Computed values

According to r2SCAN+D3, Hg3Te2Br2 in I213 has a formation energy of -0.42 eV per atom.
At the r2SCAN level, Bi$_2$ScLi$_2$Na in P$\bar{3}$m1 shows a formation energy of -0.65 eV per atom.